Simulation summary

- monoclinic Hf₂Ti₂Si₃Ge (space group Pm): WC electronic density of states near the Fermi level (within about 0.2 eV) 0.319 states/eV per atom
- monoclinic TiHfMoSi₆ (space group P2): PBEsol electronic density of states near the Fermi level (within about 0.2 eV) 0.266 states/eV per atom
- hexagonal PdNiAs (space group P-62m), +3.6% uniaxial strain along [11-20], other dimensions held: optB88-vdW electronic density of states near the Fermi level (within about 0.2 eV) 0.698 states/eV per atom, strain-induced change in total energy 9.874 meV per atom, uniaxial normal stress (compression negative) 5.802 GPa
- rhombohedral RhCo (space group R-3m), at 4.5 GPa: PBEsol electronic density of states near the Fermi level (within about 0.2 eV) 1.496 states/eV per atom, Fermi velocity averaged over the Fermi surface 3.648 10⁵ m/s, spin polarisation near the Fermi level -15.61 %, maximum site-projected spin moment 1.750 Bohr magnetons
- tetragonal Mn₃Co₃Sn₂ (space group P-4m2), -1.6% biaxial strain in the (001) plane: PBEsol electronic density of states near the Fermi level (within about 0.2 eV) 1.127 states/eV per atom, spin polarisation near the Fermi level -45.97 %, maximum site-projected spin moment 2.965 Bohr magnetons, strain-induced change in total energy 4.585 meV per atom, mean in-plane normal stress in the tension-positive convention -3.324 GPa
- monoclinic Co₂Ni₂GeSi₃ (space group Pm), on the lattice of Pt2Ni2GeSi3: AM05 electronic density of states near the Fermi level (within about 0.2 eV) 0.420 states/eV per atom
- rhombohedral Zr₅CN₄ (space group R-3m): PBEsol electronic density of states near the Fermi level (within about 0.2 eV) 0.326 states/eV per atom
- trigonal SnReS₃Se (space group P3m1): RPBE electronic density of states near the Fermi level (within about 0.2 eV) 0.399 states/eV per atom, spin polarisation near the Fermi level 63.85 %, maximum site-projected spin moment 0.795 Bohr magnetons
- B2 CoAl (space group Pm-3m): PBEsol electronic density of states near the Fermi level (within about 0.2 eV) 0.402 states/eV per atom
- hexagonal hafnium mononitride (space group P6₃/mmc), +3.6% uniaxial strain along [0001]: PBEsol electronic density of states near the Fermi level (within about 0.2 eV) 0.293 states/eV per atom, strain-induced change in total energy 22.46 meV per atom, uniaxial normal stress (compression negative) 17.05 GPa
- LiY3Pd2Cd2 (space group R-3m): PBEsol electronic density of states near the Fermi level (within about 0.2 eV) 0.867 states/eV per atom
- cubic tungsten (space group Im-3m): PBEsol electronic density of states near the Fermi level (within about 0.2 eV) 0.449 states/eV per atom, Fermi velocity averaged over the Fermi surface 8.231 10⁵ m/s, arithmetic mean of the Voigt and Reuss shear moduli 158.0 GPa, Young's modulus E in the Hill approximation 407.9 GPa, elastic tensor component C11 546.4 GPa, elastic tensor component C12 215.4 GPa; vs experiment: shear modulus = 161 GPa (approximate value), Young's modulus = 400 GPa (bulk), C11 = 522.4 GPa (bcc, 298 K), C12 = 204.5 GPa (single crystal, 298 K)
- tetragonal PdAgCu₂ (space group P4/mmm), on the lattice of AuAgCu2: PBEsol electronic density of states near the Fermi level (within about 0.2 eV) 0.309 states/eV per atom
- tetragonal Na₂MnCoAs₂ (space group P-4m2), +1.6% biaxial strain in the (110) plane, other dimensions held: WC (remark: doubtful) electronic density of states near the Fermi level (within about 0.2 eV) 0.622 states/eV per atom, spin polarisation near the Fermi level 24.62 %, maximum site-projected spin moment 2.814 Bohr magnetons
- orthorhombic Hf₂NbCN₂ (space group Imm2): PBE electronic density of states near the Fermi level (within about 0.2 eV) 0.320 states/eV per atom, directionally averaged bare plasma frequency 6.453 eV, directionally averaged resistivity–mean free path product 9.409 10⁻¹⁶ Ω m²
- rhombohedral Sn₄As₃ (space group R-3m), +1.2% uniaxial strain along [1-100]: optB88-vdW (remark: doubtful) electronic density of states near the Fermi level (within about 0.2 eV) 0.369 states/eV per atom
- orthorhombic BaCaGa₄ (space group Pmmm): PBE electronic density of states near the Fermi level (within about 0.2 eV) 0.488 states/eV per atom
- tetragonal Li₂Ni₂CS (space group P4mm): PW91 electronic density of states near the Fermi level (within about 0.2 eV) 0.408 states/eV per atom
- orthorhombic GdZn₃ (space group Pmmm): LDA (VWN) (remark: not the ground state) electronic density of states near the Fermi level (within about 0.2 eV) 0.902 states/eV per atom, Fermi velocity averaged over the Fermi surface 3.923 10⁵ m/s, spin polarisation near the Fermi level -17.25 %, maximum site-projected spin moment 7.129 Bohr magnetons
- hexagonal Ni₆Ge₂P (space group P-62m): r²SCAN electronic density of states near the Fermi level (within about 0.2 eV) 0.218 states/eV per atom
- hexagonal Co₂MoVAs₄ (space group P-6m2): LDA electronic density of states near the Fermi level (within about 0.2 eV) 0.508 states/eV per atom
- monoclinic TiWNi₂Si₄ (space group P2/m): r²SCAN electronic density of states near the Fermi level (within about 0.2 eV) 0.425 states/eV per atom
- monoclinic CrMnP₂S₆ (space group C2), +0.5% biaxial strain in the (001) plane: vdW-DF electronic density of states near the Fermi level (within about 0.2 eV) 0.443 states/eV per atom, spin polarisation near the Fermi level 50.33 %, maximum site-projected spin moment 4.279 Bohr magnetons, strain-induced change in total energy 0.413 meV per atom, mean in-plane normal stress in the tension-positive convention 0.614 GPa
- B2 CoFe (space group Pm-3m): r²SCAN+rVV10 electronic density of states near the Fermi level (within about 0.2 eV) 0.373 states/eV per atom, Fermi velocity averaged over the Fermi surface 6.277 10⁵ m/s, spin polarisation near the Fermi level -31.36 %, arithmetic mean of the Voigt and Reuss shear moduli 116.0 GPa, Young's modulus E in the Hill approximation 292.3 GPa, elastic tensor component C11 309.2 GPa
- trigonal AgPd₂AuIn₂ (space group P3m1): PBEsol electronic density of states near the Fermi level (within about 0.2 eV) 0.387 states/eV per atom
- rhombohedral CuCdSe₂ (space group R3m): PBE+SOC electronic density of states near the Fermi level (within about 0.2 eV) 0.586 states/eV per atom, Fermi velocity averaged over the Fermi surface 3.862 10⁵ m/s
- monoclinic Si₄GeSn₃ (space group P2): LDA electronic density of states near the Fermi level (within about 0.2 eV) 0.041 states/eV per atom
- monoclinic TiPdTe₂S₂ (space group P2/m): r²SCAN electronic density of states near the Fermi level (within about 0.2 eV) 0.405 states/eV per atom
- tetragonal MnCoPt₆ (space group P4/mmm), +6.75% shear strain between [001] and [100]: LDA electronic density of states near the Fermi level (within about 0.2 eV) 1.339 states/eV per atom, spin polarisation near the Fermi level -28.93 %, maximum site-projected spin moment 3.528 Bohr magnetons
- Bi2Te3-type diindium tritelluride: r²SCAN+D3(BJ) electronic density of states near the Fermi level (within about 0.2 eV) 0.222 states/eV per atom
- rocksalt niobium mononitride: PBE electronic density of states near the Fermi level (within about 0.2 eV) 0.498 states/eV per atom, Fermi velocity averaged over the Fermi surface 8.178 10⁵ m/s
- monoclinic ZrTi₃Si₃Ge (space group Pm), +1.2% biaxial strain in the (001) plane: LDA (VWN) electronic density of states near the Fermi level (within about 0.2 eV) 0.314 states/eV per atom